Computed values

B2GP-PLYP-D3(BJ)//ωB97X-D3(BJ) predicts that the gas-phase dissociative ionization e⁻ + RuEt(CO) → RuEt + CO⁺ + 2 e⁻ (remark: not checked against measurements; a species has a lower, rearranged form) has a 0 K thermochemical limit for the reaction of 16.62 eV.

r²SCAN-D4//ωB97X-D3(BJ) predicts that the gas-phase dissociative electron attachment e⁻ + Ru(CO)3(CNMe) → Ru(CO)2(CNMe)⁻ + CO (CNMe: methyl isocyanide) (remark: not checked against measurements) has a 0 K thermochemical limit for the reaction of 0.48 eV.